According to r²SCAN, SrScSi4N7 (space group P6_3mc, no. 186) (gap: HSE06, wavelength: 589, thickness: 500) has a calculated Kane energy of the transition across the least direct gap of 0.00 eV.
At the r²SCAN level, orthorhombic perovskite YGaO3 (gap: HSE06, wavelength: 589, thickness: 500) shows a calculated Kane energy of the transition across the least direct gap of 2.84 eV.
According to r²SCAN, Y3Ge6N11 (space group P4bm, no. 100) has a calculated Kane energy of the transition across the least direct gap of 0.00 eV.
According to r²SCAN, YInSe2 (space group R-3m) has a calculated Kane energy of the transition across the least direct gap of 0.98 eV.